DFT-HSE06 gives the neutral v_Zr defect (site 1 of 4) in Zr2B (zirconium boride) (space group R3m) (24-atom cell, Zr-rich) (remark: doubtful: it includes the strain energy of another functional's geometry) a ΔEf of 4.5 eV.
DFT-PBEsol gives a neutral Sb vacancy in Hf5Co2Sb (space group Fmmm) (32-atom cell, from the pure elements) (remark: doubtful: it relaxed to a cell whose proportions differ from the given one's by over 8%) a ΔEf of 4.0 eV.
DFT-PBEsol gives the neutral Zn_Cu defect (site 2 of 6) in ordered Mg0.75Zn0.25Cu2 (space group Cm) (36-atom cell, from the pure elements) a ΔEf of -0.2 eV.
PET-OMat-S (machine-learned potential) predicts that the neutral Ag_Au defect (site 1 of 3) in Sr-Au-Ag-Ga compound Sr2Au4AgGa3 (space group C222) (30-atom cell, from the pure elements) has a ΔEf of 0.5 eV.
PET-OMAD-S (machine-learned potential) predicts that the neutral v_Y defect in Y-Cu-Ga compound YCu4Ga (space group Cmmm) (36-atom cell, from the pure elements) has a ΔEf of 3.5 eV.
r2SCAN+SOC gives the neutral C_i defect in Sr-Mg-In compound Sr2MgIn7 (space group P-4m2) (30-atom cell, from the pure elements) (remark: doubtful: it includes the strain energy of another functional's geometry) a ΔEf of 3.3 eV.
DFT-r2SCAN predicts that the neutral P_Fe defect in Ta4FeP (tantalum iron phosphide) (space group P4/mcc) (24-atom cell, from the pure elements) has a ΔEf of -2.8 eV.
DFT-r2SCAN predicts that a neutral Au vacancy in Ca2AuCu (space group P4/mmm) (32-atom cell, from the pure elements) has a ΔEf of 1.7 eV.